Simulation summary

We ran GGA-PBEsol on Ru₂Si in C2/m and found that its shortest nearest-neighbor distance is 2.400 Å.
We ran r²SCAN on TiPd₂Au₄ in C2/m and found that its shortest nearest-neighbor distance is 2.762 Å.
When MgIrP in P2₁/c is calculated with r²SCAN, the shortest nearest-neighbor distance is 2.280 Å.
We ran r²SCAN on TiAlV₂C₄ in C2/m and found that its shortest nearest-neighbor distance is 2.059 Å.
When Mg₂Au₃Ag₄ in C2/m is calculated with r²SCAN, the shortest nearest-neighbor distance is 2.824 Å.
We ran GGA-PBEsol on BaLa₈Ir₄ in C2/m and found that its shortest nearest-neighbor distance is 2.838 Å.
We ran r²SCAN on Au3InAl in P21/m and found that its shortest nearest-neighbor distance is 2.638 Å.
When copper tungstate in P2₁/c is calculated with HSE (remark: not the ground state), the shortest nearest-neighbor distance is 1.818 Å.
We ran HSE on Be₂HgZnSe₄ in Cm and found that its shortest nearest-neighbor distance is 2.190 Å.
We ran r²SCAN on CaBiS2Cl in C2/m and found that its shortest nearest-neighbor distance is 2.598 Å.
We ran r²SCAN on Ni₂AlP in P2₁/c and found that its shortest nearest-neighbor distance is 2.218 Å.
We ran r²SCAN on YSc₄N₅ in C2/m and found that its shortest nearest-neighbor distance is 2.202 Å.
We ran GGA-PBEsol on NbCrTe₅ in P2₁/m and found that its shortest nearest-neighbor distance is 2.669 Å.
We ran r²SCAN on Zn2Cr3O8 in C2/m and found that its shortest nearest-neighbor distance is 1.863 Å.
When Ag₂GeTe₃ in Cc is calculated with r²SCAN, the shortest nearest-neighbor distance is 2.578 Å.
We ran r²SCAN on Ta₂NbW₂Mo₄ in C2/m and found that its shortest nearest-neighbor distance is 2.707 Å.
We ran r²SCAN on CsAgBiCl6 in C2 and found that its shortest nearest-neighbor distance is 2.470 Å.
We ran GGA-PBEsol on Ba₂SrIn₂As₄ in C2/m and found that its shortest nearest-neighbor distance is 2.602 Å.
We ran r²SCAN on PtNi₂ in C2/m and found that its shortest nearest-neighbor distance is 2.528 Å.
When Co₃CuAl₄ in P2/m is calculated with r²SCAN, the shortest nearest-neighbor distance is 2.396 Å.
When Pb3Zn2S2Te3 in Cm is calculated with HSE, the shortest nearest-neighbor distance is 2.269 Å.
When Pd2In in C2/m is calculated with r²SCAN, the shortest nearest-neighbor distance is 2.728 Å.
We ran HSE on Pb₂SO₄F₂ in C2/c and found that its shortest nearest-neighbor distance is 1.469 Å.
We ran HSE on hafnia in C2/m and found that its shortest nearest-neighbor distance is 2.027 Å.
We ran HSE on Ag₂CdSiSSe₃ in Cm and found that its shortest nearest-neighbor distance is 2.140 Å.
We ran r²SCAN on MoCr₄(100) surface in I4/m (9.7 Å film) (remark: doubtful) and found that its shortest nearest-neighbor distance is 2.288 Å.
We ran r²SCAN on Zr₂IrZn in P2₁/m and found that its shortest nearest-neighbor distance is 2.685 Å.
When Pb₄SnSSe₄ in C2/m is calculated with r²SCAN, the shortest nearest-neighbor distance is 3.007 Å.
When MgPbS₂ in C2/m is calculated with HSE, the shortest nearest-neighbor distance is 2.617 Å.
When Ti2Mo3Si4 in P21/c is calculated with r²SCAN, the shortest nearest-neighbor distance is 2.410 Å.
When Pt₂Ag₅ in C2/m is calculated with r²SCAN, the shortest nearest-neighbor distance is 2.776 Å.
We ran r²SCAN on CaZnAs in C2/m and found that its shortest nearest-neighbor distance is 2.536 Å.